- Ca₆ZrO₈ (Fm-3m, #225): r2SCAN crystal density 3.51 g cm⁻³, energy relative to the most stable decomposition products 16 meV/atom, E_coh 6.06 eV atom⁻¹
- beta-HfMo₂O₈ (C2/c, #15): r2SCAN crystal density 5.83 g cm⁻³, energy relative to the most stable decomposition products -6 meV/atom, E_coh 6.22 eV atom⁻¹
- Hf5NbN6 (C2/m): r²SCAN, from the optical spectrum plasma frequency of the Drude term 5.80 eV
- tellurobismuthite (Bi₂Te₃), (0001) surface plane: r²SCAN+D4 specific surface energy 0.13 J/m^2
- Heusler Cu2ZrAl (Fm-3m): Meep, on r²SCAN extinction ratio of the wire-grid polariser at a wavelength of 365 nm 33.7 dB, transmittance of the wire-grid polariser at a wavelength of 365 nm 64 %
- mullite-type Bi₂Fe₂Al₂O₉: r²SCAN+U mean atomic volume 13.0 Å3/atom
- Ti3GeO8 (C222): r²SCAN+U+rVV10 shear modulus 69 GPa, tensile modulus 186 GPa
- Sc₄Te₃ (Cmmm, #65): r2SCAN formation energy from the elements -0.95 eV atom⁻¹
- Sr₃Cr₂S₆ (R-3c, #167): r2SCAN formation energy from the elements -1.76 eV atom⁻¹
- YMg2Au3 (P-3m1): r2SCAN bulk modulus B_0 85 GPa
- KOsSi(001) (P4/nmm, #129): r²SCAN+rVV10 specific surface energy 0.16 J/m^2
- Mg₅Te₄S (I-4m2, #119): r²SCAN+rVV10 lowest optical phonon frequency at Γ 41 cm^-1, max. Gamma-point phonon frequency (incl. LO/TO splitting) 336 cm^-1, average frequency ω_avg of the polar lattice vibrations 258 cm^-1
- chalcopyrite BeSnAs₂: r2SCAN electronic contribution to the dielectric constant from r2SCAN 11.46
- ScMoO4 (P2/c): r²SCAN0 theoretical min. direct gap 2.91 eV, crystal density 5.14 g cm⁻³, energy relative to the most stable decomposition products 18 meV/atom
- Ag₂Al₂Te₃Se (C2, #5): an optimally tuned hybrid with spin-orbit coupling theoretical VBM–CBM gap 2.41 eV
- Pb₅Ti₅O₁₄ (P1, #1): r²SCAN's bands fitted to HSE06's (with spin-orbit coupling) E_CBM − E_VBM of the bands used (HSE06+SOC) 1.42 eV